First-principles data

crystal	symmetry	case	functional	remark	result
AlSb	-	V_Sb×, at the Sb-rich extreme	r²SCAN+rVV10	-	defect formation energy 4.19 eV
MgBiO3 (0001) surface	R3	Bi-terminated, with 3 O beneath	r2SCAN	-	average surface energy 0.54 J/m2; mean tensile surface stress averaged over in-plane directions 3.0 N/m
CdTe	-	He hopping between interstitial positions, q=0	r2SCAN	-	E_mig for 3D diffusion 0.41 eV
ZnGaON	Pmc21	(110) surface, ending in ZnGaON over ZnGaON	r2SCAN	-	E_SS − E_V (filled surface states) 0.57 eV; mean in-plane tensile surface stress -1.2 N/m
Li15Nb16O48	R3	-	r2SCAN	-	saturation magnetisation μ_0M_s 0.014 T; Fermi-level spin polarization -79 %
ZnCdSe2	P3m1	In_Cd	HSE06	-	trap level E_t − E_v (+1/0) 1.74 eV; donor ionization energy (+1/0) 0.02 eV
Tl4SrMn3F12	Im-3m	(310) surface, ending in F (out of 3 F) over F, from the bulk band edges	r²SCAN+U	-	CBM depth below vacuum 2.14 eV
ZrHfO4	Pc	La_Zr–Y_Zr center, ordered alloy	r2SCAN	the host may rearrange around La_Zr–Y_Zr(+1)	trap level E_t − E_v (+1/0) 0.09 eV
4H-SiC	-	P_C–N_i center	HSE06	-	trap level E_t − E_v (+2/0) 0.91 eV; trap depth E_c − E_t (+2/0) 2.23 eV
VAlO4	C2/m	Si_V	r²SCAN with HSE06 band edges	further charges may be stable	no. of unpaired e⁻ (charge 0) 1; no. of unpaired e⁻ (charge -1) 0.00
Nb2O3	R-3	(10-11) surface, ending in O over O and 2 Nb	r2SCAN	-	surface energy γ 0.93 J/m2
Be2SeS	I-42d	Be_i, optimal growth conditions for forming the defect	r²SCAN with HSE06 band edges	further charges may be stable	midgap formation energy 2.66 eV
RhPrGe3 (101) surface	I4mm	Pr-terminated, with Ge beneath	r2SCAN	-	E_vac − E_F 2.49 eV
BaAg2SnSe4	I222	Sn vacancy	HSE06	-	acceptor ionization energy (0/-1) 0.03 eV; trap depth E_c − E_t (0/-1) 0.83 eV; trap level E_t − E_v (-1/-2) 0.13 eV; trap depth E_c − E_t (-1/-2) 0.74 eV
ZrO2	Pca21	P on Zr's site	r²SCAN with HSE06 band edges	further charges may be stable	emission linewidth at room temperature for hole capture by the -1 charge state 0.75 eV
zinc-blende GaSb	F-43m	Ga on Sb's site next to Te on Sb's site	HSE06	-	pairing energy ((Ga_Sb-Te_Sb)′ from Ga_Sb′′ + Te_Sb•, positive = bound) 0.47 eV